Task: estimate the DFT-r2SCAN result for Nb$_{3}$Au$_{2}$ (space group I4/mmm, tetragonal).
Answer: resistivity ρ at 300 K 28.7 uOhm cm

Q: What does r²SCAN+rVV10 give for TiTa$_{2}$W (space group F$\bar{4}$3m, cubic)?
A: The net magnetic moment μ is 0.00 μB per atom.

Task: estimate the DFT-r2SCAN result for La$_{3}$FeN$_{4}$ (space group Pmmm, orthorhombic).
Answer: net magnetic moment μ 0.00 μB per atom

Q: What does DFT-r2SCAN give for KIn$_{2}$Sn$_{2}$ (space group I4/mmm, tetragonal)?
A: The formation energy is -0.22 eV atom⁻¹.

Task: estimate the DFT-r2SCAN result for LiMn$_{2}$P$_{2}$ (space group P$\bar{4}$m2, tetragonal).
Answer: max. atomic moment 3.93 Bohr magnetons, magnetization 0.00 T, absolute DOS spin polarization at E$_{F}$ 0.0 % and ferromagnetic stabilization energy relative to the lowest competing magnetic order -43.8 meV per magnetic atom

Q: What does r²SCAN+rVV10, for the best-conducting or the mean polarisation give for BaAs (space group Fm$\bar{3}$m, cubic)?
A: The energy ħω_pl of the lowest plasma resonance (highest-conductivity or mean polarisation) is 1.79 eV.

Q: What does Boltzmann equation in PET-MAD, on a structure that the potential relaxed and DFT didn't give for CaSc$_{2}$S$_{4}$ (space group P2$_{1}$/m, monoclinic) (temperature: 300)?
A: The fraction of the scattering of heat-carrying phonons arising from four-phonon (4ph) processes at 300 K in a Boltzmann transport calculation with a machine learning interatomic potential (MLIP) is 5 % and the κ-weighted median phonon MFP (MLIP, BTE, 300 K) is 20.5 nm.

Q: What does DFT-r2SCAN give for Na$_{3}$YF$_{6}$ (sodium hexafluoroyttrate) (space group Pmn2$_{1}$, orthorhombic) (spin polarization neglected)?
A: The D$_{calc}$ is 3.36 g/cc and the cohesive energy (E$_{coh}$) is 4.77 eV atom⁻¹.

Task: estimate the DFT-r2SCAN result for CsHfO(AsO4) (space group Pna21, #33).
Answer: D$_{calc}$ 5.65 g/cc, energy above the convex hull of competing phases -29 meV atom⁻¹ and cohesive energy (E$_{coh}$) 5.53 eV atom⁻¹

Q: What does r²SCAN+rVV10 give for PtIn (space group P6/mmm)?
A: The D$_{calc}$ is 12.70 g/cc, the energy above the convex hull of competing phases is 19 meV atom⁻¹, the cohesive energy (E$_{coh}$) is 4.96 eV atom⁻¹ and the Fermi-level density of states is 0.23 per eV per atom.

Q: What does DFT-HSE06 give for MgZnTiO$_{4}$ (space group Imma, orthorhombic)?
A: The formation energy is -2.64 eV atom⁻¹.

Task: estimate the DFT-r2SCAN result for KTlPb2Te4 (space group I-42m).
Answer: calculated electronic band gap 0.12 eV

Task: estimate the r²SCAN+rVV10 result for Lu$_{5}$PtTe$_{4}$ (space group I4/m, tetragonal).
Answer: fraction of incident solar radiation absorbed by a flat surface 63 %

Q: What does DFT-r2SCAN give for AgMgAuO4 (space group Imma)?
A: The D$_{calc}$ is 6.64 g/cc and the cohesive energy (E$_{coh}$) is 3.61 eV atom⁻¹.

Task: estimate the r²SCAN+rVV10 result for CaTe$_{3}$ (space group P4/mmm, tetragonal).
Answer: optical transmission window width above the lowest-energy plasmon 0.00 eV, width of the hyperbolic energy window 0.00 eV, chroma √(a*² + b*²) 20, L* 94, CIE a* -3 and CIE b* 19

Q: What does r²SCAN, from the Fermi surface give for UNpCo$_{2}$ (space group P2$_{1}$3, cubic)?
A: The mean plasma frequency is 1.80 eV.